Simulation summary

With r2SCAN+rVV10, we obtain for ordered Mg0.5Cd0.5Se0.5S0.5 in No. 156 a mass density of 4.05 g/cm3, a decomposition energy (negative if stable) of 64 meV/atom and an E_coh of 3.38 eV/atom.